DFT results

According to r2SCAN meta-GGA, SrPd9Ge2 (No. 141) has a states at the Fermi level per eV per atom of its element (Sr 4d) of 0.20, a states at the Fermi level per eV per atom of its element (Pd 4d) of 0.29, a states at the Fermi level per eV per atom of its element (Ge 4s) of 0.12 and a states at the Fermi level per eV per atom of its element (Ge 4p) of 0.29.
At the r2SCAN meta-GGA level, WFePt4 (No. 123) shows a states at the Fermi level per eV per atom of its element (W 5d) of 0.75, a states at the Fermi level per eV per atom of its element (Fe 3d) of 0.78 and a states at the Fermi level per eV per atom of its element (Pt 5d) of 0.36.
At the r2SCAN+rVV10 level, MgGaBi2 (No. 123) shows a states at the Fermi level per eV per atom of its element (Ga 4s) of 0.18, a states at the Fermi level per eV per atom of its element (Ga 4p) of 0.30, a states at the Fermi level per eV per atom of its element (Bi 6s) of 0.029 and a states at the Fermi level per eV per atom of its element (Bi 6p) of 0.66.
At the r2SCAN meta-GGA level, GdCrOSe2 (No. 12) shows a states at the Fermi level per eV per atom of its element (Gd 5d) of 0.011, a states at the Fermi level per eV per atom of its element (Gd 4f) of 0.003, a states at the Fermi level per eV per atom of its element (Cr 3d) of 0.15, a states at the Fermi level per eV per atom of its element (O 2p) of 0.001 and a states at the Fermi level per eV per atom of its element (Se 4p) of 0.029.
At the r2SCAN meta-GGA level, Mg2Co3Ga4 (No. 69) shows a states at the Fermi level per eV per atom of its element (Co 3d) of 0.50, a states at the Fermi level per eV per atom of its element (Ga 4s) of 0.054 and a states at the Fermi level per eV per atom of its element (Ga 4p) of 0.26.
According to r2SCAN meta-GGA, Yb8Cl17 (C2/c) has a states at the Fermi level per eV per atom of its element (Yb 5d) of 0.007, a states at the Fermi level per eV per atom of its element (Yb 4f) of 2.84 and a states at the Fermi level per eV per atom of its element (Cl 3p) of 0.010.
According to r2SCAN meta-GGA, SrPtIn5 (No. 123) has a states at the Fermi level per eV per atom of its element (Sr 4d) of 0.32, a states at the Fermi level per eV per atom of its element (Pt 5d) of 0.18, a states at the Fermi level per eV per atom of its element (In 5s) of 0.070 and a states at the Fermi level per eV per atom of its element (In 5p) of 0.27.
According to r2SCAN meta-GGA, SrGa3Al (No. 107) has a states at the Fermi level per eV per atom of its element (Sr 4d) of 0.15, a states at the Fermi level per eV per atom of its element (Ga 4s) of 0.042, a states at the Fermi level per eV per atom of its element (Ga 4p) of 0.16 and a states at the Fermi level per eV per atom of its element (Al 3p) of 0.19.
According to r2SCAN+rVV10, Cs4TlCe3Se8 (No. 166) has a states at the Fermi level per eV per atom of its element (Tl 6s) of 0.98, a states at the Fermi level per eV per atom of its element (Tl 6p) of 0.015, a states at the Fermi level per eV per atom of its element (Ce 5d) of 0.13, a states at the Fermi level per eV per atom of its element (Ce 4f) of 4.91 and a states at the Fermi level per eV per atom of its element (Se 4p) of 0.20.
According to r2SCAN meta-GGA, Ca2PtGa7 (No. 115) has a states at the Fermi level per eV per atom of its element (Ca 3d) of 0.23, a states at the Fermi level per eV per atom of its element (Pt 5d) of 0.28, a states at the Fermi level per eV per atom of its element (Ga 4s) of 0.050 and a states at the Fermi level per eV per atom of its element (Ga 4p) of 0.23.
At the r2SCAN meta-GGA level, Sc4Pd2CuAu (No. 166) shows a states at the Fermi level per eV per atom of its element (Sc 3d) of 0.77, a states at the Fermi level per eV per atom of its element (Pd 4d) of 0.21, a states at the Fermi level per eV per atom of its element (Cu 3d) of 0.10 and a states at the Fermi level per eV per atom of its element (Au 5d) of 0.12.
At the r2SCAN meta-GGA level, SrCaCuGe3 (No. 69) shows a states at the Fermi level per eV per atom of its element (Sr 4d) of 0.15, a states at the Fermi level per eV per atom of its element (Ca 3d) of 0.17, a states at the Fermi level per eV per atom of its element (Cu 3d) of 0.042, a states at the Fermi level per eV per atom of its element (Ge 4s) of 0.004 and a states at the Fermi level per eV per atom of its element (Ge 4p) of 0.15.
According to r2SCAN meta-GGA, Bi2RhS4 (C2/m) has a states at the Fermi level per eV per atom of its element (Bi 6s) of 0.007, a states at the Fermi level per eV per atom of its element (Bi 6p) of 0.15, a states at the Fermi level per eV per atom of its element (Rh 4d) of 0.43 and a states at the Fermi level per eV per atom of its element (S 3p) of 0.097.
At the r2SCAN meta-GGA level, Mo2Fe3Ge (No. 166) shows a states at the Fermi level per eV per atom of its element (Mo 4d) of 0.68, a states at the Fermi level per eV per atom of its element (Fe 3d) of 0.46, a states at the Fermi level per eV per atom of its element (Ge 4s) of 0.008 and a states at the Fermi level per eV per atom of its element (Ge 4p) of 0.17.
According to r2SCAN+U, Na5V3Cl12 (No. 189) has a states at the Fermi level per eV per atom of its element (V 3d) of 1.86 and a states at the Fermi level per eV per atom of its element (Cl 3p) of 0.065.
At the r2SCAN meta-GGA level, SrCa2Mg (P4/mmm) shows a states at the Fermi level per eV per atom of its element (Sr 4d) of 1.07 and a states at the Fermi level per eV per atom of its element (Ca 3d) of 0.90.